{"formula": "NiWO4", "sg": "P2/c", "case": "-2.4% uniaxial strain along [100]", "xc": "GGA-PBE", "net magnetic moment μ [μB per atom]": 0.33}
{"formula": "HfCrNO", "sg": "#160", "xc": "DFT-LDA", "net magnetic moment μ [μB per atom]": 0.25}
{"formula": "GdIr₄Sn₆", "sg": "#121", "xc": "PBE+U", "net magnetic moment μ [μB per atom]": 0.00}
{"formula": "GdN", "sg": "Fm-3m", "case": "+1% biaxial strain in the (110) plane, other dimensions held", "xc": "r2SCAN+D3(BJ)", "net magnetic moment μ [μB per atom]": 3.50, "experimental value": "unstrained GdN (Fm-3m): saturation moment per atom = 3.3 μB (0 K)"}